Crystal  Space group  System  Theory  Remark  Calculated lowest direct bandgap [eV]
Cs2FI  No. 166  external pressure of 6 GPa  r²SCAN+D3(BJ)  -  4.199
MgSiSb2  No. 33  -  PBE+D3(BJ)  -  1.059
Cs3Cl2Br  No. 71  under uniaxial strain of -3.6% in the [100] direction, other dimensions fixed  HSE06  -  5.929
SrPbTi2O6  No. 123  +2.4% isotropic strain within the (001) plane  PBEsol  -  1.871
KAlGeO4  No. 159  lattice fixed to that of KAlSiO4  PBE0@PBE  -  6.577
AlLuO3  No. 156  -  PBEsol  doubtful  3.153
InScO3  No. 161  external pressure of 20 GPa  PBEsol  -  3.312
Al3PAs2  I-4m2  on the lattice of Ga3PAs2  HSE06  -  2.496